Calculated properties

compound & symmetry & system & functional & remark & κ$_{lat}$,b(300 K) from r²SCAN+U BTE calculations with the mass of one atomic species changed [W/mK] & lattice thermal conductivity along the c axis at room temperature (BTE, r2SCAN+U, one element's mass altered) [W/mK] \\
\hline
MnZn$_{3}$O$_{4}$ & I$\bar{4}$2m & temperature: 300, mass of: Mn, mass: 65.4 & Boltzmann equation in r2SCAN+U, with Mn's mass set to 65.4 & without scattering by spins & 32.81 & 30.79 \\
Ni$_{5}$Ba$_{6}$O$_{15}$ & R32 & temperature: 300, mass of: Ba, mass: 87.6 & Boltzmann equation in r2SCAN+U, with Ba's mass set to 87.6 & without scattering by spins & 2.09 & 2.96 \\
KFePtO4 & P21/m & temperature: 300, mass of: Pt, mass: 55.0 & Boltzmann equation in r2SCAN+U, with Pt's mass set to 55 & without scattering by spins & 11.71 & 3.12 \\
PdNiO$_{2}$ & Pmmm & temperature: 300, mass of: O, mass: 32.0 & Boltzmann equation in r2SCAN+U, with O's mass set to 32 & without scattering by electrons & 60.15 & 57.78 \\